Computed values

At the PBEsol on r²SCAN geometries level, an extra Ni atom in densified amorphous SiO<sub>2</sub> (charge +1, mean over cells) (remark: not checked against measurements; the glass is a bond-switching model) shows a barrier to migrate 10 Å from its lowest site of 0.81 eV.

According to r²SCAN molecular dynamics, one impact of a neutral 35 eV Ar atom on initially clean buckled-dimer Si(100)-p(2×2) with 13.5 F atoms added per nm² (incident along the normal, aimed at a point 0.1 Å from the highest Si atom, on a line that passes 1.30 Å from F 0.8 Å above the top and 1.50 Å from F 0.6 Å above the top, slab at 0 K, depths below the host's highest atom, negative above it) (remark: one trajectory, not a mean) has a kinetic energy of the slab (at 1 fs) of 0.00 eV, a kinetic energy of the slab (at 6 fs) of 0.00 eV, a kinetic energy of the slab (at 11 fs) of 0.04 eV, a kinetic energy of the slab (at 16.4 fs) of 1.22 eV, a kinetic energy of the slab (at 21.8 fs) of 9.84 eV and a kinetic energy of the slab (at 27.8 fs) of 20.60 eV.

At the r²SCAN with semicore states level, an O atom (bonded to 1 In and 2 Ga at 1.81 to 2.12 Å) in amorphous InGaO_x (In/Ga = 1/5) (defect-free, quenched sample 8) (remark: such values missed their lab check; a learned potential made the glass) shows a quadrupole coupling C_Q of ¹⁷O of 5.45 MHz.

According to DD-PBE0 on HSE06 geometries, the Mg<sub>Al</sub>–V<sub>Al</sub> center in θ-Al<sub>2</sub>O<sub>3</sub> (charge -1, spin 3/2, on the Al site with 4 O at a mean 1.77 Å and the Al site with 6 O at a mean 1.93 Å, about Cs symmetry) (remark: the ground state is unsure) has a net spin on all the Al atoms of -0.05 electrons, a net spin on all the Mg atoms of 0.00 electrons and a net spin on all the O atoms of 3.05 electrons.